{"compound": "L12 Pd3La", "method": "DFT-r2SCAN", "phonon-limited resistivity at 300 K along the best direction in r2SCAN [μΩ cm]": 7.79, "ratio of the highest to the lowest resistivity by direction in r2SCAN": 1, "phonon-limited resistivity at 77 K by Ziman's formula in r2SCAN [μΩ cm]": 1.54, "rise of the phonon-limited resistivity with temperature at 300 K in r2SCAN [% per K]": 0.35, "Drude lifetime of the electrons at 300 K in r2SCAN [fs]": 29.5, "plasma energy in r2SCAN [eV]": 4.61}
{"compound": "Ir2CsAs2", "space_group": "I4/mmm, tetragonal", "method": "DFT-r2SCAN", "phonon-limited resistivity at 300 K along the best direction in r2SCAN [μΩ cm]": 20.65, "ratio of the highest to the lowest resistivity by direction in r2SCAN": 5.79, "phonon-limited resistivity at 77 K by Ziman's formula in r2SCAN [μΩ cm]": 5.10, "rise of the phonon-limited resistivity with temperature at 300 K in r2SCAN [% per K]": 0.36, "Drude lifetime of the electrons at 300 K in r2SCAN [fs]": 15.7, "plasma energy in r2SCAN [eV]": 3.31}
{"compound": "BeCuSi", "space_group": "F-43m, cubic", "method": "DFT-r2SCAN", "phonon-limited resistivity at 300 K along the best direction in r2SCAN [μΩ cm]": 8.38, "ratio of the highest to the lowest resistivity by direction in r2SCAN": 1, "phonon-limited resistivity at 77 K by Ziman's formula in r2SCAN [μΩ cm]": 0.96, "rise of the phonon-limited resistivity with temperature at 300 K [% per K]": 0.405, "Drude lifetime of the electrons at 300 K in r2SCAN [fs]": 7.8, "plasma energy in r2SCAN [eV]": 8.64}
{"compound": "La4PSe3", "space_group": "I4/mmm", "method": "DFT-r2SCAN", "phonon-limited resistivity at 300 K along the best direction in r2SCAN [μΩ cm]": 18.36}